Calculated properties

[PBEsol] Ti2Ta3Si4 (P2_1/c, no. 14): volume = 15.4 Å^3/atom
[r²SCAN] AuZn5 (P-62m): theoretical density = 9.966 g cm⁻³, mean nearest-neighbour (NN) spacing = 2.705 Å, unit-cell parameter a = 4.801 Å, unit-cell parameter c = 4.374 Å, shortest interatomic distance involving Au = 2.728 Å
[r²SCAN] TaPd2In (P4/mmm, no. 123): theoretical density = 12.20 g cm⁻³, mean nearest-neighbour (NN) spacing = 2.782 Å, unit-cell parameter a = 3.314 Å, unit-cell parameter c = 6.304 Å, average distance from the Ta site to its 14 nearest neighbors = 2.961 Å
[HSEsol] Ba2CaSeO6 (Fm-3m, no. 225): calculated direct band gap = 4.599 eV
[r²SCAN] CaTlO6I (P312, no. 149), on the lattice of BaTlO6I: isotropic shear modulus μ (Hill approximation) = 7.11 GPa, VRH Young's modulus = 20.08 GPa, C11 = 92.55 GPa, C12 = 89.33 GPa, C13 = -0.48 GPa
[rev-vdW-DF2] C6Br3F3 (C2/c, no. 15): formation energy = -0.41 eV per atom
[optB88-vdW] NbRu2Co (Pmm2, no. 25) (remark: doubtful: it includes the strain energy of another functional's geometry): formation energy = -0.15 eV per atom
[r²SCAN+D3(BJ)] W2MoS2Se2Te2 (P3m1, no. 156), -3% biaxial strain in the (0001) plane (remark: doubtful: the gap is so narrow that the bands may be crossed or inverted): calculated E_gap = 0.04 eV
[PBEsol] InGeBi (Cm, no. 8): lowest ω_opt(Γ) (< 0 if imaginary) = 19.43 1/cm
[PBEsol] Mn2Ru5RhGa4 (Cm, no. 8), +3% biaxial strain in the (010) plane (remark: not the ground state): unit-cell parameter a = 8.651 Å, lattice constant b = 5.824 Å, unit-cell parameter c = 6.820 Å, theoretical density = 10.16 g cm⁻³, mean nearest-neighbour (NN) spacing = 2.564 Å, shortest Ru–neighbor distance in the first coordination shell = 2.539 Å
[PBEsol] Na2VS2F (C2/m, no. 12), +2.25% shear strain between [010] and [100]: mean nearest-neighbour (NN) spacing = 2.361 Å, shortest V–neighbor distance in the first coordination shell = 2.388 Å, distance from V to its farthest first-shell neighbor = 2.409 Å
[PBEsol] Ba2Cu2MnO2Se2 (I4/mmm, no. 139): lowest ω_opt(Γ) (< 0 if imaginary) = 37.72 1/cm
[r²SCAN+rVV10] LiBiS (P21/m): formation energy = -0.84 eV per atom
[r²SCAN] CoPtNi3Al5 (I4mm, no. 107): theoretical density = 7.696 g cm⁻³, mean nearest-neighbour (NN) spacing = 2.469 Å, unit-cell parameter a = 4.028 Å, unit-cell parameter c = 30.05 Å
[HSE06] LiAgC2N2 (R-3m): calculated E_gap = 2.99 eV
[evGW0@PBEsol] ordered Mg0.5Zn0.5S (P-4m2, no. 115), +0.75% biaxial strain in the (001) plane: calculated E_gap = 4.18 eV